Computed values

Co4AgAl5 intermetallic (space group P4/mmm) / DFT (LDA) / DOS near EF (about ±0.2 eV) 0.504 states/eV per atom
Sc5Pt4Sn intermetallic (space group P4/mmm), (110) surface, 9.2 Å film / DFT (LDA) / DOS near EF (about ±0.2 eV) 0.520 states/eV per atom
Ti5Ru6Al intermetallic (space group Immm), (001) surface, 12.9 Å film / DFT-r2SCAN / DOS near EF (about ±0.2 eV) 0.484 states/eV per atom
HfIrAl2 intermetallic (space group Cmcm) / DFT-HSE06 / DOS near EF (about ±0.2 eV) 0.316 states/eV per atom
Nb(111) surface (space group Fd-3m), 15.4 Å film / DFT-r2SCAN (remark: doubtful) / DOS near EF (about ±0.2 eV) 0.839 states/eV per atom
SrIrCoB2 (strontium iridium cobalt boride) (space group I-4m2), (100) surface, 7.5 Å film / DFT-HSE06 (remark: doubtful) / DOS near EF (about ±0.2 eV) 0.291 states/eV per atom
HfRh3Ge2 (hafnium rhodium germanide) (space group P63/mmc), (10-10) surface, 11.0 Å film / DFT-PBEsol / DOS near EF (about ±0.2 eV) 0.399 states/eV per atom
V9Cu intermetallic (space group Cmmm) / DFT-PBEsol / DOS near EF (about ±0.2 eV) 1.393 states/eV per atom
ZrTaAg intermetallic (space group P4/nmm) / r²SCAN-L / DOS near EF (about ±0.2 eV) 0.908 states/eV per atom
Nb2Cu, (001) film, about 9 Å thick, with Cr for the outermost Nb / HISS / DOS near EF (about ±0.2 eV) 0.444 states/eV per atom / electron spin polarization in an energy window around EF 16.88 % / maximum local spin moment 3.529 μB
CaIrPtSi2 (calcium iridium platinum silicide) (space group P4/nmm), (100) surface, 6.1 Å film / DFT-r2SCAN / DOS near EF (about ±0.2 eV) 0.500 states/eV per atom
Co2NiTe6 (space group P-31m), sheet, 1 layer / HISS+SOC (remark: doubtful: the k-mesh, or the interpolation on it, may be too coarse) / DOS near EF (about ±0.2 eV) 0.271 states/eV per atom
PbTe3 (lead telluride) (space group P4/nmm), (100) surface, 13.4 Å film / r²SCAN+rVV10 / DOS near EF (about ±0.2 eV) 0.142 states/eV per atom
Mn3FeNi2 intermetallic (space group P4/mmm), (110) surface, 4.0 Å film / DFT-HSE06 / DOS near EF (about ±0.2 eV) 0.319 states/eV per atom / electron spin polarization in an energy window around EF -19.20 % / maximum local spin moment 4.105 μB
TiAuAl intermetallic (space group I4mm) / DFT-r2SCAN / DOS near EF (about ±0.2 eV) 0.498 states/eV per atom / mean carrier speed at the Fermi energy 4.387 10⁵ m/s
PdIn2 intermetallic (space group Fddd), (010) surface, 12.3 Å film / vdW-DF3-opt2 / DOS near EF (about ±0.2 eV) 0.455 states/eV per atom
PdBiAs (space group P213), (001) surface, 12.7 Å film / rVV10 / DOS near EF (about ±0.2 eV) 0.413 states/eV per atom
Sn3Si6C(100) surface (space group Imm2), 7.8 Å film / DFT-r2SCAN / DOS near EF (about ±0.2 eV) 0.166 states/eV per atom
Hf3ZnO (hafnium zinc oxide) (space group Cmcm), (110) surface, 6.4 Å film / r²SCAN+D3(BJ)-ATM / DOS near EF (about ±0.2 eV) 0.981 states/eV per atom
Ti2NbSb (space group P4/mmm), (110) surface, 9.7 Å film / r²SCAN+SOC / DOS near EF (about ±0.2 eV) 0.881 states/eV per atom
Nb2RhAl3 intermetallic (space group P63/mmc), (10-10) surface, 9.0 Å film / DFT-PBEsol / DOS near EF (about ±0.2 eV) 0.537 states/eV per atom
MnIr3 intermetallic (space group Pm-3m) / DFT-r2SCAN / DOS near EF (about ±0.2 eV) 1.082 states/eV per atom / mean carrier speed at the Fermi energy 3.509 10⁵ m/s / electron spin polarization in an energy window around EF 64.47 % / maximum local spin moment 3.300 μB
Sb5Se5S2(100) surface (space group C2/m), 19.7 Å film / HSEsol / DOS near EF (about ±0.2 eV) 0.268 states/eV per atom
ReGa3 intermetallic (space group P42/mnm), (100) surface, 16.2 Å film / BEEF-vdW / DOS near EF (about ±0.2 eV) 0.494 states/eV per atom